Task: estimate the HSE06-D3(BJ)//r²SCAN+rVV10 result for the reaction S-H* + Ti(NMe2)4 → S-Ti(NMe2)3* + HNMe2 (first ligand exchange) on Ge(100)-(2×1) with 0.5 ML SH and 0.5 ML H, one of each per dimer, every SH on the same side of the dimer row (1.28 nm² cell) (remark: not checked against measurements).
Answer: reactant adsorption energy (negative if bound) -0.84 eV, E(separated products) − E(separated reactants) -0.98 eV, overall reaction energy at the best site found, separated reactants to separated products -1.29 eV, reaction energy from separated reactants to adsorbed products, before desorption -1.46 eV and energy of desorption of the gaseous product 0.48 eV

Task: estimate the r²SCAN+rVV10 result for an F atom (bonded to Cl) of intact adsorbed ClF3 on hydroxylated monoclinic ZrO2(-111), with 4.5 bridging OH per nm² (coverage 0.75 per nm²) (remark: at best metastable, as a reacted form is lower).
Answer: bond length d(F-Cl) 1.76 Å and z coordinate relative to the highest non-hydrogen atom of the slab without adsorbate 2.7 Å

Task: estimate the r²SCAN+rVV10 on rescaled rev-vdW-DF2 geometries result for interstitial B in the subsurface of Al/Rh-terminated RhAl(110) (1.3 B atoms/nm², most stable site up to 2.15 Å deep) (remark: the same calculation in rev-vdW-DF2 missed its lab check on pure metals).
Answer: B absorption energy E$_{abs}$ referenced to gas-phase BH$_{3}$ − 3/2 H$_{2}$ (negative values are exothermic) 0.57 eV and relative energy (on-surface boron taken as zero) 0.99 eV

Q: What does PBEsol on HSE06 geometries give for the complex formed by boron on a lattice site and magnesium on a lattice site (BC–MgC) in C [Fd$\bar{3}$m, No. 227] (charge 0, spin 1/2, about Cs symmetry, nucleus: C with 4 C at 1.53 to 1.55 Å, 2.33 Å from the atom with the most spin)?
A: The isotropic ¹³C hyperfine coupling constant is 21.5 MHz, the b(¹³C) (where A∥ = a + 2b) is 4.22 MHz and the net spin within the atom's Voronoi cell is 0.032 electrons.

Task: estimate the harmonic transition-state theory on r²SCAN+rVV10//rev-vdW-DF2 result for the reaction Mo(CH2CHCH2)Cp(CO)2* → Mo(CH2CHCH)Cp(CO)2* + H* on Mo(110) precovered with 11.4 O per nm² (1.75 nm² cell) (remark: the same calculation in rev-vdW-DF2 missed its lab check on clean surfaces' barriers; the layer has a lower arrangement that the search missed; the layer rearranges into a higher form than its reference, and a lower one may exist; may be too fast, as any rise to the separated fragments isn't counted).
Answer: log₁₀ of the reaction probability per gas-surface collision at 300 °C, without blocking by the layer 0.0

Task: estimate the LAK on r²SCAN geometries result for a Zn atom (bonded to 4 O; 3.12 Å from the defect) at interstitial H (charge -1; as a hydroxyl; nearest metals Zn at 2.5 Å, Zn at 2.6 Å, Zn at 2.7 Å, Zn at 2.7 Å and In at 2.9 Å) in amorphous In-Zn oxide (In:Zn = 1:3) (remark: such values missed their lab check; a learned potential made the glass; it may ionize in a larger cell; metals trap two of the electrons, and in HSE06 such forms are almost never as stable as charge +1; includes a lasting rearrangement of the glass).
Answer: ⁶⁷Zn quadrupole coupling constant (C_Q) 24.6 MHz

Q: What does HSE06 ΔSCF give for a Hf atom (bonded to 5 O at 1.96 to 2.32 Å and 1 N at 2.31 Å; bonded to the added N; 0.5 Å into the amorphous HfO2 from the interface) at an O vacancy with added N (charge +2; spin moment 1 μB; 0.6 Å into the amorphous HfO2 from the interface) in a stack of a-HfO$_{2}$-coated a-InGaZn$_{4}$O$_{7}$ (remark: atoms' shifts narrowly missed their lab check; one small model of the interface; the mean of any spin-split line; includes a wider rearrangement of the stack; the frozen core made Hf's shifts 21% too large in test molecules)?
A: The Hf 4f binding energy shift with respect to the same atom without the defect is -0.10 eV.

Task: estimate the DFT (r2SCAN) result for a Ga atom (bonded to 4 O; 3.25 Å from the defect) at an O vacancy (charge +2; the missing O was bonded to 2 In and 1 Ga; nearest metals Ga at 2.0 Å, In at 2.4 Å, In at 2.4 Å, Zn at 3.1 Å and Ga at 3.3 Å) in amorphous In-Ga-Zn-O (In:Ga:Zn = 2:1:2) (remark: not checked against measurements; a learned potential made the glass; without the cell's charged background, about 0.2 eV higher per unit of positive charge; with the core hole its sign may differ).
Answer: initial-state chemical shift of the Ga 1s binding energy from its mean in the defect-free film 0.64 eV and defect-induced initial-state shift in the Ga 1s binding energy of the same atom 0.17 eV

Q: What does harmonic transition-state theory on r²SCAN+rVV10//rev-vdW-DF2 give for the reaction Cu(P(CH3)3)(acac)* → Cu(P(CH3)3)* + acac* on Al-terminated θ-CuAl2(001) precovered with 15.9 Al per nm² (1.83 nm² cell, acac: acetylacetonate) (remark: the same calculation in rev-vdW-DF2 missed its lab check on clean surfaces' barriers; the saddle has no imaginary mode on a rigid slab; may be too fast, as any rise to the separated fragments isn't counted)?
A: The log10 of the reactive sticking coefficient at 300 °C is 0.0.

Q: What does DFT (LDA) give for Ho-doped antipolar orthorhombic Pbca Hf$_{0.5}$Zr$_{0.5}$O$_{2}$ with 12.5% Ho on the cation sites and 3.12% charge-compensating O vacancies on the O sites (stress-free, one quasi-random Hf14Zr14Ho4O62 cell) (remark: not checked against measurements)?
A: The energy relative to the polar orthorhombic Pca2_1 phase is 0.0 meV per formula unit.

Q: What does DFT (r2SCAN) give for an O atom (bonded to 1 In, 2 Ga and 1 Zn; 3.20 Å from the defect) at an O vacancy holding one H (charge -1; as H on metal; the missing O was bonded to 1 In, 1 Ga and 1 Zn; nearest metals Ga at 1.7 Å, Zn at 1.7 Å, In at 2.4 Å, Ga at 2.6 Å and In at 2.9 Å) in glassy InGaZnO$_{4}$ (remark: such values missed their lab check; a learned potential made the glass; it may ionize in a larger cell; metals trap two of the electrons, and in HSE06 such forms are almost never as stable as charge +1)?
A: The nuclear quadrupole coupling constant C_Q of ¹⁷O is 3.37 MHz and the EFG asymmetry parameter η is 0.53.

Task: estimate the ωB97M-V/C-PCM//B3LYP-D4 result for aqueous-phase Si–H bond scission in SiH$_{3}$-H by water (aided by H$_{3}$PO$_{4}$) (3 further explicit waters, etchant at 1 mol/L, direct path with no adduct) (remark: this method missed its lab check).
Answer: maximum Gibbs energy rise from the reactants or any minimum to a later transition state at 25 °C 136.0 kJ mol⁻¹ and log10 of the Eyring rate constant per bond (s⁻¹) at 25 °C and 1 M etchant -11.0

Task: estimate the harmonic transition-state theory on RPBE//rev-vdW-DF2 result for the elementary step Al(N(CH$_{3}$)$_{2}$)(CH$_{3}$)* → Al(CH$_{3}$)* + N(CH$_{3}$)$_{2}$* on Al-terminated D0_23 ZrAl$_{3}$(110).
Answer: log10 k$_{fwd}$ (s⁻¹) at 200 °C 7.1, log10 k$_{fwd}$ (s⁻¹) at 300 °C 8.1, log10 k$_{fwd}$ (s⁻¹) at 400 °C 8.9 and log10 of the backward rate constant in site⁻¹ s⁻¹ at 300 °C and unit coverages 6.3

Q: What does LAK on r²SCAN geometries give for an O atom (bonded to 3 Ga at 1.86 to 1.90 Å) (the lower in coupling of 2 such) in glassy Ga$_{2}$O$_{3}$ (defect-free, quenched sample 8) (remark: such values missed their lab check; a learned potential made the glass)?
A: The nuclear quadrupole coupling constant C_Q of ¹⁷O is 4.92 MHz.

Q: What does HSE06//r²SCAN+rVV10 give for the reaction HCl(g) → HCl(surface, split or whole) on GaN(10$\bar{1}$0) with NH$_{2}$ singly capping each uppermost Ga and H singly capping each uppermost N, at an adsorbed HCl loading of 8.1 per nm² (0.99 nm² cell) (remark: not checked against measurements)?
A: The mean ΔE$_{rxn}$ from zero up to this coverage is -1.28 eV and the average reaction energy from 6.1 per nm² to this coverage is -1.38 eV.

Task: estimate the DFT (r2SCAN) result for Be substituting for Ga at the Sb core of a 90° Shockley partial in GaSb [F$\bar{4}$3m, No. 216] (Burgers vector 1/6⟨112⟩, line along ⟨110⟩, glide plane (111), core structure: glide set, with the double-period reconstruction, one defect per 17.3 Å of line).
Answer: Be nearest-neighbour distance at the dislocation core (q = -1) 2.45 Å, q_Löwdin(Be) at the dislocation core, defect charge q = -1 1.29 e, distance r from the core center, most stable site, charge state -1 1.1 Å and ΔV/V (Voronoi) of its most favorable site in the clean core (q = -1) 2.3 %